| Compound | Symmetry | Theory | Remark | Magnetic moment [μB per atom] |
|---|---|---|---|---|
| Hg3Zn3Se4S2 | P-4m2, no. 115 | r2SCAN+rVV10 | - | 0.00 |
| CaLa4Si3O13 | P-3, no. 147 | r2SCAN+rVV10 | - | 0.00 |
| TiSiS | Pnma | DFT-r2SCAN | - | 0.00 |
| KCu15InGa8Al7Te32 | P1, no. 1 | HSEsol | - | 0.00 |
| HgZnBeTe3 | C222_1, no. 20 | r2SCAN+rVV10 | - | 0.00 |
| LiZn2BO4 | I-42m, no. 121 | DFT-r2SCAN | - | 0.00 |
| TiTa2ON4 | Cmcm, no. 63 | DFT-HSE06 | - | 0.00 |
| Tl2Ta3HS6 | P6_3/mcm, no. 193 | DFT-r2SCAN | - | 0.00 |
| HgCd2ZnO4 | Pc, no. 7 | DFT-r2SCAN | - | 0.00 |
| AgScCl4 | Cmmm, no. 65 | DFT-r2SCAN | - | 0.00 |
| tolbachite (CuCl2) | C2/m | HSE06+D3 | - | 0.00 |
| In3AsSe3 | Cm, no. 8 | r2SCAN+rVV10 | - | 0.00 |
| Re4IrN | P-6m2, no. 187 | DFT-r2SCAN | - | 0.00 |
| Na3NiAu2Bi3 | P-62m | DFT-r2SCAN | - | 0.00 |
| TaCN3 | R-3c | DFT-r2SCAN | - | 0.00 |
| Hf4Ta2C5 | C2/m, no. 12 | DFT-r2SCAN | - | 0.00 |
| ScRe3Al8 | P6/mmm, no. 191 | DFT-r2SCAN | - | 0.00 |
| Zr24OsW7N48 | Cm, no. 8 | DFT-r2SCAN | the magnetic order is undecided | 0.03 |
| Ac4Be3O9 | Aem2, no. 39 | DFT-r2SCAN | - | 0.00 |
| Lu3V7SbSiO24 | P1, no. 1 | DFT-HSE06 | the magnetic order is undecided | 0.14 |
| Ba2Cu3CoS4 | C222, no. 21 | DFT-PBEsol | - | 0.20 |
| Co4Ge | I4/m | DFT-r2SCAN | - | 1.34 |
| PtIn | P213 | DFT-r2SCAN | - | 0.00 |
| MgNiTi3SnO10 | P2/m, no. 10 | DFT-HSE06 | - | 0.00 |
| Na4Ag2MnCl8 | P4/nmm, no. 129 | r2SCAN+rVV10 | - | 0.00 |
| RbGaH3 | P-62m, no. 189 | DFT-r2SCAN | - | 0.00 |
| Cd2ZnTe3 | Cc, no. 9 | r2SCAN+rVV10 | - | 0.00 |
| Ba2Sr3O(O2)4 | I4/mmm, no. 139 | DFT-r2SCAN | - | 0.00 |
| L12 VCo3 | - | DFT-r2SCAN | - | 0.46 |
| LuTi5Pt5AuGe6 | Pmm2, no. 25 | DFT-r2SCAN | - | 0.00 |
| Ti21N23 | P4/mmm, no. 123 | DFT-PBEsol | - | 0.00 |
| AgGaSnF7 | Imma | DFT-r2SCAN | - | 0.00 |